Simulation summary

* N diffusion along the Σ11 (113)[1-10] symmetric tilt grain boundary in bcc Mo: DFT-PBEsol (remark: the same calculation in r2SCAN missed its lab check) segregation energy from the Mo lattice interior, most stable bulk site as reference (negative = stable segregation) -2.50 eV